Calculated properties

gas-phase dissociation InF3(thf) → InF2(thf) + F, thf: tetrahydrofuran; B2GP-PLYP-D3(BJ)//ωB97X-D3(BJ) (remark: not checked against measurements); ΔE<sub>diss</sub>(0 K): 4.71 eV
reaction InCl<sub>3</sub>(OH<sub>2</sub>)(g) → InCl<sub>2</sub>(OH<sub>2</sub>)(g) + Cl(g); ωB97M-V//ωB97X-D3(BJ) (remark: not checked against measurements); ΔE<sub>diss</sub>(0 K): 3.87 eV
gas-phase dissociation WO2(OMe)2 → WO(OMe)2 + O; B2GP-PLYP-D3(BJ)//ωB97X-D3(BJ) (remark: not checked against measurements); ΔE<sub>diss</sub>(0 K): 7.07 eV
S atom loss from gaseous ReS3 to form ReS2; ωB97M-V//ωB97X-D3(BJ) (remark: not checked against measurements); ΔE<sub>diss</sub>(0 K): 4.77 eV
the gas-phase dissociation nPrCHO → nPr + HCO, parent molecule: butanal; CCSD(T)//ωB97X-D3(BJ) (remark: not checked against measurements); ΔE<sub>diss</sub>(0 K): 3.53 eV
gas-phase dissociation GaCl3(OMe2) → GaCl2(OMe2) + Cl; ωB97M-V//ωB97X-D3(BJ) (remark: not checked against measurements); ΔE<sub>diss</sub>(0 K): 4.43 eV
reaction WO<sub>2</sub>H(g) → W(O)H(g) + O(g); PBE0-D3(BJ)//ωB97X-D3(BJ) (remark: not checked against measurements); ΔE<sub>diss</sub>(0 K): 7.17 eV
reaction BCl(OH)<sub>2</sub>(g) → B(OH)<sub>2</sub>(g) + Cl(g); CCSD(T)//ωB97X-D3(BJ) (remark: not checked against measurements); ΔE<sub>diss</sub>(0 K): 5.19 eV
reaction PtBr<sub>2</sub>(CO)<sub>2</sub>(g) → PtBr(CO)<sub>2</sub>(g) + Br(g); B2GP-PLYP-D3(BJ)//ωB97X-D3(BJ) (remark: not checked against measurements); ΔE<sub>diss</sub>(0 K): 2.92 eV
Cl atom loss from gaseous RuCl2(CO) to form RuCl(CO); PBE0-D3(BJ)//ωB97X-D3(BJ) (remark: not checked against measurements; a ground state's spin is unsure); ΔE<sub>diss</sub>(0 K): 3.43 eV
gas-phase dissociation GeMe(OMe)2 → Ge(OMe)2 + CH3; ωB97M-V//ωB97X-D3(BJ) (remark: not checked against measurements); ΔE<sub>diss</sub>(0 K): 0.92 eV
gas-phase dissociation HfMe(OMe) → HfMe + OCH3; r2SCAN-D4//ωB97X-D3(BJ) (remark: not checked against measurements); ΔE<sub>diss</sub>(0 K): 4.86 eV
reaction POF(g) → PF(g) + O(g); ωB97M-V//ωB97X-D3(BJ) (remark: not checked against measurements); ΔE<sub>diss</sub>(0 K): 7.15 eV
cleavage of the Mo(CO)5–PF3 bond in gas-phase Mo(CO)5(PF3); PBE0-D3(BJ)//ωB97X-D3(BJ) (remark: not checked against measurements); ΔE<sub>diss</sub>(0 K): 1.65 eV
reaction InF(NH<sub>2</sub>)(g) → In(NH<sub>2</sub>)(g) + F(g); CCSD(T)//ωB97X-D3(BJ) (remark: not checked against measurements); ΔE<sub>diss</sub>(0 K): 3.09 eV
the gas-phase dissociation TaCl(OEt) → TaCl + OEt; PBE0-D3(BJ)//ωB97X-D3(BJ) (remark: not checked against measurements; a ground state's spin is unsure; a structure keeps a stray imaginary mode); ΔE<sub>diss</sub>(0 K): 5.35 eV
gas-phase dissociation InMe(NHMe) → In(NHMe) + CH3; PBE0-D3(BJ)//ωB97X-D3(BJ) (remark: not checked against measurements); ΔE<sub>diss</sub>(0 K): 0.84 eV
reaction PtOBr(g) → PtO(g) + Br(g); B2GP-PLYP-D3(BJ)//ωB97X-D3(BJ) (remark: not checked against measurements; a ground state's spin is unsure); ΔE<sub>diss</sub>(0 K): 2.61 eV
gas-phase dissociation GaMe2(StBu) → GaMe(StBu) + CH3; PBE0-D3(BJ)//ωB97X-D3(BJ) (remark: not checked against measurements); ΔE<sub>diss</sub>(0 K): 3.03 eV
reaction CoOBr<sub>2</sub>(g) → CoBr<sub>2</sub>(g) + O(g); r2SCAN-D4//ωB97X-D3(BJ) (remark: not checked against measurements); ΔE<sub>diss</sub>(0 K): 2.97 eV
gas-phase dissociation Mo(cod) → Mo + cod, cod: 1,5-cyclooctadiene; PBE0-D3(BJ)//ωB97X-D3(BJ) (remark: not checked against measurements); ΔE<sub>diss</sub>(0 K): 1.77 eV
reaction WCl<sub>2</sub>Br<sub>2</sub>(g) → WCl<sub>2</sub>Br(g) + Br(g); ωB97M-V//ωB97X-D3(BJ) (remark: not checked against measurements); ΔE<sub>diss</sub>(0 K): 3.12 eV
gas-phase dissociation GaMeBr2 → GaMeBr + Br; PBE0-D3(BJ)//ωB97X-D3(BJ) (remark: not checked against measurements); ΔE<sub>diss</sub>(0 K): 3.75 eV
gas-phase dissociation MoO2Cl(OtBu) → MoO2Cl + OtBu; B2GP-PLYP-D3(BJ)//ωB97X-D3(BJ) (remark: not checked against measurements); ΔE<sub>diss</sub>(0 K): 4.62 eV
reaction AlClBr<sub>2</sub>(g) → AlBr<sub>2</sub>(g) + Cl(g); CCSD(T)//ωB97X-D3(BJ) (remark: not checked against measurements); ΔE<sub>diss</sub>(0 K): 4.90 eV
the gas-phase dissociation MoO(NH2) → MoO + NH2; ωB97M-V//ωB97X-D3(BJ) (remark: not checked against measurements); ΔE<sub>diss</sub>(0 K): 4.01 eV
gas-phase dissociation SnF4(SMe2) → SnF3(SMe2) + F; r2SCAN-D4//ωB97X-D3(BJ) (remark: not checked against measurements); ΔE<sub>diss</sub>(0 K): 4.62 eV
the gas-phase dissociation SiCl2BrI → SiCl2I + Br; B2GP-PLYP-D3(BJ)//ωB97X-D3(BJ) (remark: not checked against measurements); ΔE<sub>diss</sub>(0 K): 3.74 eV
gas-phase dissociation MgCl(OiPr) → Mg(OiPr) + Cl; PBE0-D3(BJ)//ωB97X-D3(BJ) (remark: not checked against measurements); ΔE<sub>diss</sub>(0 K): 4.64 eV
gas-phase dissociation BF3(SMe2) → BF2(SMe2) + F; B2GP-PLYP-D3(BJ)//ωB97X-D3(BJ) (remark: not checked against measurements); ΔE<sub>diss</sub>(0 K): 7.15 eV
reaction CF<sub>2</sub>CFCF<sub>2</sub>(g) → CF<sub>2</sub>CFCF(g) + F(g), parent molecule: pentafluoroallyl radical; CCSD(T)//ωB97X-D3(BJ) (remark: not checked against measurements); ΔE<sub>diss</sub>(0 K): 4.27 eV
dissociation of gaseous Ga(CF<sub>3</sub>)<sub>3</sub> into Ga(CF<sub>3</sub>)<sub>2</sub> and CF<sub>3</sub>; PBE0-D3(BJ)//ωB97X-D3(BJ) (remark: not checked against measurements); ΔE<sub>diss</sub>(0 K): 2.77 eV